First-principles data

CsRbPdSe₂ (Imm2); r²SCAN+SOC (remark: doubtful: it includes the strain energy of another functional's geometry); E_f -1.05 eV per atom
MgHg₃ZnTe₅(112̄0) surface (R3m), 9.1 Å slab; r²SCAN+D3(BJ); ionization potential (IP) 5.34 eV
KSrBr₃ (Cmcm); SevenNet-l3i5 (machine-learned potential); K_0 15 GPa
L12 TiAl3 (Pm-3m); PBEsol+DMFT; maximum dynamically screened moment of a d shell in the paramagnetic state 0.162 Bohr magnetons; maximum equal-time d-shell moment 1.655 Bohr magnetons
Ba₂Zn₄Ga₃Ge (C222), mercury-on-gallium substitution (5-fold site), 1 out of 9; r²SCAN+rVV10; electronic density of states near the Fermi level (within about 0.4 eV) 0.416 states/eV per atom
Au₃Ag₂Zn₂(001) surface (C2/m), 6.3 Å slab; HSE06 (remark: doubtful: it includes the strain energy of another functional's geometry); E_surf 1.19 J m⁻²
Fe2Ni9Zn (P4/mmm); PBEsol; cell parameter a 3.499 Å; lattice parameter c 10.46 Å
LaPd5Al2 (I4/mmm), neutral La vacancy, 32-atom cell; r2SCAN; mean radial displacement of the defect's first coordination shell (positive outward) -0.069 Å; maximum change in position of a host atom 0.110 Å